Calculated properties

| Compound | System | Theory | Remark | Result |
|---|---|---|---|---|
| conversion of the ring species cyclo[C(CHCH)CHCHCHCH]* to cyclo[C(CHC)CHCHCHCH]* with release of H* onto Mo(110) | - | r2SCAN+rVV10//rev-vdW-DF2 | not checked against measurements | reaction energy (each species adsorbed separately) -0.31 eV |
| dimerized Ge(100)-(2×1) surface saturated with one H atom per dimer atom | SnCl4 adsorbed, 1.28 nm² periodic slab model | r2SCAN+rVV10 | - | change in the cell's dipole moment on adsorption (positive if its positive end points outward) -0.08 e Å; zero-point correction to the adsorption energy 0.01 eV; harmonic entropy of adsorption (250 °C, 1 bar) -154 J/(mol K) |
| gas-phase DI process e⁻ + SO(OH) → 2e⁻ + SO⁺ + OH | - | PBE0-D3(BJ)//ωB97X-D3(BJ) | not checked against measurements | thermochemical threshold energy at 0 K 13.39 eV |
| gas-phase ion-pair formation e⁻ + IrMe2 → IrMe⁺ + CH3⁻ + e⁻ | - | PBE0-D3(BJ)//ωB97X-D3(BJ) | not checked against measurements | thermochemical threshold energy at 0 K 10.97 eV |
| amorphous Al₂O₃ with 7.2×10¹⁴ OH/cm² | reaction [C6H5N]H* + Mo(NMe2)4 → [C6H5N]Mo(NMe2)3* + HNMe2 (Mo(NMe2)4 = tetrakis(dimethylamido)molybdenum) at a full inhibitor layer of aniline (bound by aniline + OH* → C6H6N* + H2O; 4.5 per nm²), less one molecule per cell,, 1.11 nm² periodic slab model | rev-vdW-DF2//r2SCAN+rVV10 | not checked against measurements; one patch of a glass that a learned potential made; the slab has a lower form | reaction energy (from the separated reactants to the adsorbed products) 1.56 eV |
| aqueous conversion of [CuBr(H2O)3] (distorted tetrahedral, singlet) to [CuBr(H2O)] (linear, singlet) | stoichiometry completed with H₂O(l) | LC-ωPBE-D3(BJ)/SMD//B3LYP-D4 with no outer waters | not checked against measurements | standard Gibbs energy change at 25 °C -20.7 kJ/mol |
| GaEt3 adsorbed on amorphous InGaZnO4 with 6.9 OH per nm² | molecularly adsorbed at 0.86 per nm² | r2SCAN+rVV10 | not checked against measurements; one small patch, and a learned potential made the glass; the surface is metastable, as it has a lower form | adsorption energy (negative if bound) -1.56 eV |
| aqueous cleavage of the Zn-O bond of Zn(OH)(H2O)2-OZn(OH)(H2O)2 (a cluster model of an oxide of In, Ga, Zn or Sn, such as IGZO or ITO) by F⁻ | plus 3 explicit H2O, etchant conc. 1 M, route beginning with attachment of the incoming group to the metal | PBE0-D3(BJ)/SMD//B3LYP-D4 | this method missed its lab check; the change with temperature is unreliable; the metal has fewer neighbors than in many solids, so may react far more easily than its film; the metal may hold too few waters; ωB97M-V's barriers on metals are below measured ones; forms with a further bridge, which can be much lower, were left out | log10 of the Eyring rate per bond in s⁻¹ (80 °C, 1 mol/L of etchant) 7.5 |
| rock-salt TiN | (111)-oriented single crystal, current direction [10-1], completely diffuse boundary scattering at the surfaces | r2SCAN + a Boltzmann size-effect model | not checked against measurements; its bulk resistivity comes from a calculation that missed its lab check | thin-film resistivity at 295 K (5 nm thick) 23.4 μΩ cm; thin-film resistivity at 295 K (10 nm thick) 19.6 μΩ cm; thin-film resistivity at 295 K (20 nm thick) 17.9 μΩ cm |
| B1 MgO | K atom occupying a Mg lattice site (K_Mg) | r2SCAN with HSE06 band edges + a polaron self-interaction correction | this method missed its lab check on levels | zero phonon line (electron capture at charge 0) 5.11 eV; relaxation energy (electron capture at charge 0) 1.11 eV; mean phonon energy (electron capture at charge 0) 68 meV; lower bound on the Huang Rhys factor (electron capture at charge 0) 16.4; classical barrier to nonradiative capture (electron capture at charge 0) 3.63 eV; emission width at 300 K (electron capture at charge 0) 0.69 eV |
| gas-phase dissociative electron attachment e⁻ + ZnH(NEtMe) → ZnH + NEtMe⁻ | - | r2SCAN-D4//ωB97X-D3(BJ) | not checked against measurements | thermochemical threshold energy at 0 K 2.30 eV |
| a 4-atom W cluster on bare monoclinic HfO2(-111) | unreacted with the surface | rev-vdW-DF2 | the same calculation in r2SCAN+rVV10 missed its lab check | energy of the heaped or upright form less the flat-lying form 0.32 eV |
| clean AlN(10-10) | surface N atom (bonded to 3 Al, and to Si of the adsorbate; 0.1 Å above the adsorbate-free surface's top heavy atom) beside reacted SiF4 (split into F3Si (on Al and N) and F (on Al)), coverage 1.08 × 10¹⁴ cm⁻² | PBEsol ΔSCF on r2SCAN+rVV10 geometries | its lab check passed, but had no case like this; other products may be lower | core-level N 1s binding energy (from the vacuum level of the adsorbate-free surface, calibrated to one measured line) 402.74 eV; core-level N 1s binding-energy shift (relative to the substrate's own line) 1.38 eV |
| diamond (C) | substitutional Na impurity (Na_C), global-minimum configuration found for each charge state | HSE06 | the spin is unsure; a doubtful electronic state | transition level above the valence band top at a hydrostatic volume change of -1.5% (+1/0) 1.483 eV; transition level above the valence band top at a hydrostatic volume change of +1.5% (+1/0) 1.490 eV; transition level above the valence band top at -2% biaxial strain in the (001) plane in the most favourable orientation (+1/0) 1.368 eV; transition level above the valence band top at +2% biaxial strain in the (001) plane in the most favourable orientation (+1/0) 1.234 eV; transition level above the valence band top at -1% strain under uniaxial stress along [110] in the most favourable orientation (+1/0) 1.427 eV; transition level above the valence band top at +1% strain under uniaxial stress along [110] in the most favourable orientation (+1/0) 1.413 eV |
| SiI₂OC(CH₃)(CHC(CH₃)(O))_ad → SiIOC(CH₃)(CHC(CH₃)(O))_ad + I_ad on RuSi(110) (CsCl prototype, Ru/Si termination) | - | rev-vdW-DF2 | not checked against measurements | reaction energy (each species adsorbed separately) -0.10 eV |
| gaseous [MnI2]2 | - | PBE0-D3(BJ) | a ground state's spin is unsure | shortest Mn-I distance (centre to ligand) 2.528 Å; longest Mn-I distance (centre to ligand) 2.698 Å; intrinsic atomic orbital charge on the central Mn 1.11 e; Bader charge on the central Mn 1.13 e; distance between the two central atoms 3.345 Å |